Computed values

Calculations on P on Si's site next to a vacancy of Si in alpha-quartz SiO2 [P3221] (net spin 0 μB at charge -1 and 1 μB at charge -2) with DD-r2SCAN (remark: a lower electronic state was found; one charge is never the lowest (negative U); one vibration describes it poorly; such values missed their lab check) yield a SHR in charge state -1, from the geometry of charge state -2 of 130, an effective mode energy in charge state -1, one-dimensional -1/-2 configuration coordinate of 38 meV, a SHR in charge state -2, from the geometry of charge state -1 of 220 and an effective mode energy in charge state -2, one-dimensional -1/-2 configuration coordinate of 20 meV. With DD-r2SCAN, we obtain for a H interstitial paired with an O interstitial in β-Ga2O3 [C2/m, monoclinic] (net spin 0 μB at charge +1 and 1 μB at charge 0) (remark: a lower electronic state was found; one charge is never the lowest (negative U); one vibration describes it poorly; from an extrapolated curve; such values missed their lab check) a SHR in charge state 0, from the geometry of charge state +1 of 130. With HISS, we obtain for N incorporated on the O sublattice paired with a vacant O site in α-Al2O3 (net spin 0 μB at charge +3 and 1 μB at charge +2, in a metastable form at charge +3) (remark: a lower electronic state was found; one vibration describes it poorly; such values missed their lab check) a SHR in charge state +3, from the geometry of charge state +2 of 34, an effective mode energy in charge state +3, one-dimensional +3/+2 configuration coordinate of 70 meV, a SHR in charge state +2, from the geometry of charge state +3 of 90 and an effective mode energy in charge state +2, one-dimensional +3/+2 configuration coordinate of 51 meV. With DD-r2SCAN, we obtain for C on O's site next to a vacancy of O in monoclinic HfO2 [P21/c] (on the O site with 4 Hf neighbours at a mean 2.20 Å and the O site with 3 Hf neighbours at a mean 2.08 Å, net spin 0 μB at charge +2 and 1 μB at charge +1, in a metastable form at charge +1) (remark: it has rearranged away from the named sites; one charge is never the lowest (negative U); one vibration describes it poorly; such values missed their lab check) a SHR in charge state +2, from the geometry of charge state +1 of 62, an effective mode energy in charge state +2, one-dimensional +2/+1 configuration coordinate of 20 meV, a SHR in charge state +1, from the geometry of charge state +2 of 39 and an effective mode energy in charge state +1, one-dimensional +2/+1 configuration coordinate of 25 meV.